Computed values

r2SCAN+rVV10 gives C₂₈H₁₈N₆O₁₀Zn₂ (P1̄) a bulk over shear modulus of 2.26, a longitudinal sound speed of 4.65 km/s, a transverse sound speed of 2.46 km/s, a mean sound speed of 2.75 km/s, a Debye temperature of 382 K and a minimum lattice thermal conductivity of 1.2 W/(m K).
DFT-r2SCAN predicts that Dy₂Ir₃Ge₅ (Ibam) (remark: metallic, and in good metals electrons carry most of the heat) has a bulk over shear modulus of 2.73, a longitudinal sound speed of 4.44 km/s, a transverse sound speed of 2.20 km/s, a mean sound speed of 2.47 km/s, a Debye temperature of 281 K and a minimum lattice thermal conductivity of 0.72 W/(m K).
DFT-r2SCAN predicts that SrIrSn (C2/m) (remark: metallic, and in good metals electrons carry most of the heat) has a bulk over shear modulus of 2.02, a longitudinal sound speed of 3.23 km/s, a transverse sound speed of 1.76 km/s, a mean sound speed of 1.96 km/s, a Debye temperature of 196 K and a minimum lattice thermal conductivity of 0.42 W/(m K).
DFT-r2SCAN gives Sc₆Rh₅Ge (Immm) (remark: metallic, and in good metals electrons carry most of the heat) a bulk over shear modulus of 2.71, a longitudinal sound speed of 5.41 km/s, a transverse sound speed of 2.69 km/s, a mean sound speed of 3.02 km/s, a Debye temperature of 350 K and a minimum lattice thermal conductivity of 0.91 W/(m K).
DFT-r2SCAN predicts that YRuAl₅ (P4/mmm) (remark: metallic, and in good metals electrons carry most of the heat) has a bulk over shear modulus of 1.36, a longitudinal sound speed of 6.84 km/s, a transverse sound speed of 4.17 km/s, a mean sound speed of 4.60 km/s, a Debye temperature of 522 K and a minimum lattice thermal conductivity of 1.2 W/(m K).
DFT-r2SCAN gives Ba₉Ge₄O (I4/m) a bulk over shear modulus of 1.74, a longitudinal sound speed of 3.07 km/s, a transverse sound speed of 1.75 km/s, a mean sound speed of 1.94 km/s, a Debye temperature of 175 K and a minimum lattice thermal conductivity of 0.33 W/(m K).
DFT-r2SCAN predicts that Bi2Mo3O10(TeO3)2 (C2/c) has a bulk over shear modulus of 1.49, a longitudinal sound speed of 3.92 km/s, a transverse sound speed of 2.34 km/s, a mean sound speed of 2.59 km/s, a Debye temperature of 320 K and a minimum lattice thermal conductivity of 0.83 W/(m K).
DFT-r2SCAN predicts that Mg₄PtAu (P4/mmm) (remark: metallic, and in good metals electrons carry most of the heat) has a bulk over shear modulus of 3.21, a longitudinal sound speed of 3.82 km/s, a transverse sound speed of 1.79 km/s, a mean sound speed of 2.02 km/s, a Debye temperature of 218 K and a minimum lattice thermal conductivity of 0.54 W/(m K).